formula  space group  system  theory  result
(10-2) Tutton salt Cs2Fe(SO4)2·6H2O surface  -  terminated by H (out of OH) over O, 2 H, H, O (out of OH) and OH  r2SCAN+U  outward relaxation of surface H atoms relative to the slab center 0.20 angstrom
(100) CaPdSn surface  Pnma, #62  terminated by Ca over Sn  r2SCAN  outward relaxation of surface Ca atoms relative to the slab center -0.26 angstrom
Pd5S2  C2/c  (100) surface, ending in half a plane of Pd over Pd and S  r2SCAN  outward relaxation of surface Pd atoms relative to the slab center -0.75 angstrom
(001) monoclinic CsHSO4 surface  -  terminated by H over O  r2SCAN  outward relaxation of surface H atoms relative to the slab center -0.67 angstrom
(100) EuCu2Sn2 surface  C2/m, #12  terminated by half a layer of Eu over Sn  r2SCAN  outward relaxation of surface Eu atoms relative to the slab center -0.46 angstrom
La2CuScTe5  Cmc21  (010) surface, ending in Te over ScTe  r2SCAN+rVV10  outward relaxation of surface Te atoms relative to the slab center 0.10 angstrom
(010) PbTi2O6 surface  C2/m, #12  terminated by PbTi2O6 over PbTi2O6  r2SCAN  outward relaxation of surface Ti atoms relative to the slab center -0.08 angstrom; outward relaxation of surface Pb atoms relative to the slab center -0.27 angstrom
Ag2SnGeS4  Pmn21  (120) surface, ending in Sn over AgS2 and S  r2SCAN  outward relaxation of surface Sn atoms relative to the slab center -0.10 angstrom
Ca2MnAl2Si3O12(OH)  P21/m, #11  (100) slab, terminated by Ca over O, O and O  r2SCAN+U  outward relaxation of surface Ca atoms relative to the slab center -0.60 angstrom
Ca3As2  P-3m1  (10-11) surface, ending in Ca over As  r2SCAN+rVV10  outward relaxation of surface Ca atoms relative to the slab center -0.06 angstrom
(11-20) Chevrel phase CdMo6S8 surface  -  terminated by S over S  r2SCAN  outward relaxation of surface S atoms relative to the slab center 0.04 angstrom
(11-20) CdS surface  P63mc, #186  terminated by CdS over CdS  r2SCAN+rVV10  outward relaxation of surface Cd atoms relative to the slab center -0.45 angstrom; outward relaxation of surface S atoms relative to the slab center 0.16 angstrom
(001) Tl2CeP2S7 surface  P21/c, #14  terminated by S over S and Tl  r2SCAN+rVV10  outward relaxation of surface S atoms relative to the slab center 0.14 angstrom
(101) tetragonal scheelite BiVO4 surface  -  terminated by Bi over O  r2SCAN  outward relaxation of surface Bi atoms relative to the slab center -0.21 angstrom
(001) SmMnSi surface  P4/nmm, #129  terminated by Sm over Si  r2SCAN  outward relaxation of surface Sm atoms relative to the slab center -0.18 angstrom
(11-20) KPO2NH surface  R-3, #148  terminated by K over O  r2SCAN  outward relaxation of surface K atoms relative to the slab center -0.29 angstrom